Simulation summary

| Formula | Space group | Method | Result |
|---|---|---|---|
| V5B6 | Cmmm | r2SCAN | electron–phonon coupling constant times mean square phonon energy (r2SCAN, including any spin–orbit correction) 629 meV²; logarithmic average phonon frequency ω_log in r2SCAN, including any spin-orbit correction 43.2 meV |
| RhZr | Cmcm | r2SCAN | electron–phonon coupling constant times mean square phonon energy (r2SCAN, including any spin–orbit correction) 59 meV²; ωln 12.3 meV |
| B2 TlCa | - | Eliashberg theory (on r2SCAN's linear response, with PBEsol's spin-orbit correction) | electron–phonon coupling constant times mean square phonon energy (r2SCAN, including any spin–orbit correction) 45 meV²; logarithmic average phonon frequency ω_log in r2SCAN, including any spin-orbit correction 6.4 meV |
| Sc3As2S | Immm | r2SCAN | electron–phonon coupling constant times mean square phonon energy (r2SCAN, including any spin–orbit correction) 154 meV²; logarithmic average phonon frequency ω_log in r2SCAN, including any spin-orbit correction 24.7 meV |
| alpha-Al₁₁La₃ | - | r2SCAN | electron–phonon coupling constant times mean square phonon energy (r2SCAN, including any spin–orbit correction) 147 meV²; logarithmic average phonon frequency ω_log in r2SCAN, including any spin-orbit correction 17.5 meV; μ₀H_c(0 K) 0 mT |
| Sc₃GeSe₂ | Immm | r2SCAN | electron–phonon coupling constant times mean square phonon energy (r2SCAN, including any spin–orbit correction) 126 meV²; ωln 21.8 meV |
| Ho₃GeSe₂ | Immm | r2SCAN | electron–phonon coupling constant times mean square phonon energy (r2SCAN, including any spin–orbit correction) 66 meV²; logarithmic average phonon frequency ω_log in r2SCAN, including any spin-orbit correction 14.4 meV; μ₀H_c(0 K) 0 mT |
| NiBe4Al | F-43m | r2SCAN | electron–phonon coupling constant times mean square phonon energy (r2SCAN, including any spin–orbit correction) 774 meV²; logarithmic average phonon frequency ω_log in r2SCAN, including any spin-orbit correction 44.2 meV |
| AuSb2 | Pa-3 | Eliashberg theory (on r2SCAN's linear response, with PBEsol's spin-orbit correction) | electron–phonon coupling constant times mean square phonon energy (r2SCAN, including any spin–orbit correction) 48 meV²; logarithmic average phonon frequency ω_log in r2SCAN, including any spin-orbit correction 8.5 meV |
| GaHf₂N | P6₃/mmc | Eliashberg theory (on r2SCAN's linear response, with PBEsol's spin-orbit correction) | electron–phonon coupling constant times mean square phonon energy (r2SCAN, including any spin–orbit correction) 289 meV²; logarithmic average phonon frequency ω_log in r2SCAN, including any spin-orbit correction 17.2 meV |
| TiCr2 | Fd-3m | r2SCAN | electron–phonon coupling constant times mean square phonon energy (r2SCAN, including any spin–orbit correction) 221 meV²; logarithmic average phonon frequency ω_log in r2SCAN, including any spin-orbit correction 28.0 meV; depairing critical current density in the clean limit 0.00 MA/cm² |
| Cu₅Ge | R32 | r2SCAN | electron–phonon coupling constant times mean square phonon energy (r2SCAN, including any spin–orbit correction) 92 meV²; logarithmic average phonon frequency ω_log in r2SCAN, including any spin-orbit correction 14.2 meV |
| PbZr₄C₃ | R3̄m | Eliashberg theory (on r2SCAN's linear response, with PBEsol's spin-orbit correction) | electron–phonon coupling constant times mean square phonon energy (r2SCAN, including any spin–orbit correction) 722 meV²; logarithmic average phonon frequency ω_log in r2SCAN, including any spin-orbit correction 25.3 meV |
| YThN2 | P4/mmm | Eliashberg theory (on r2SCAN's linear response, with PBEsol's spin-orbit correction) | electron–phonon coupling constant times mean square phonon energy (r2SCAN, including any spin–orbit correction) 476 meV²; logarithmic average phonon frequency ω_log in r2SCAN, including any spin-orbit correction 30.6 meV |
| Sc₄As₃S | Cmmm | r2SCAN | electron–phonon coupling constant times mean square phonon energy (r2SCAN, including any spin–orbit correction) 135 meV²; logarithmic average phonon frequency ω_log in r2SCAN, including any spin-orbit correction 24.9 meV |
| CaZrAs2 | R-3m | r2SCAN | electron–phonon coupling constant times mean square phonon energy (r2SCAN, including any spin–orbit correction) 70 meV²; ωln 18.2 meV |
| Zr2CS MAX phase | P63/mmc | r2SCAN | electron–phonon coupling constant times mean square phonon energy (r2SCAN, including any spin–orbit correction) 242 meV²; ωln 30.5 meV |
| Sc3Ni4Ge4 | Immm | r2SCAN | electron–phonon coupling constant times mean square phonon energy (r2SCAN, including any spin–orbit correction) 131 meV²; logarithmic average phonon frequency ω_log in r2SCAN, including any spin-orbit correction 18.7 meV; depairing critical current density in the clean limit 0.00 MA/cm² |
| GaZr₄P | P4/mcc | r2SCAN | electron–phonon coupling constant times mean square phonon energy (r2SCAN, including any spin–orbit correction) 137 meV²; logarithmic average phonon frequency ω_log in r2SCAN, including any spin-orbit correction 18.4 meV |
| Mo₈W | I4/mmm | Eliashberg theory (on r2SCAN's linear response, with PBEsol's spin-orbit correction) | electron–phonon coupling constant times mean square phonon energy (r2SCAN, including any spin–orbit correction) 226 meV²; logarithmic average phonon frequency ω_log in r2SCAN, including any spin-orbit correction 22.7 meV |
| ThO | Fm3̄m | Eliashberg theory (on r2SCAN's linear response, with PBEsol's spin-orbit correction) | electron–phonon coupling constant times mean square phonon energy (r2SCAN, including any spin–orbit correction) 293 meV²; logarithmic average phonon frequency ω_log in r2SCAN, including any spin-orbit correction 21.5 meV |
| GaSc₈S₄ | I4/m | r2SCAN | electron–phonon coupling constant times mean square phonon energy (r2SCAN, including any spin–orbit correction) 116 meV²; logarithmic average phonon frequency ω_log in r2SCAN, including any spin-orbit correction 17.5 meV |
| Ag₅Ti₂ | I4/mmm | r2SCAN | electron–phonon coupling constant times mean square phonon energy (r2SCAN, including any spin–orbit correction) 65 meV²; logarithmic average phonon frequency ω_log in r2SCAN, including any spin-orbit correction 14.9 meV |
| Al₆Zn₃Ca₂ | P6̄2m | r2SCAN | electron–phonon coupling constant times mean square phonon energy (r2SCAN, including any spin–orbit correction) 195 meV²; logarithmic average phonon frequency ω_log in r2SCAN, including any spin-orbit correction 21.0 meV |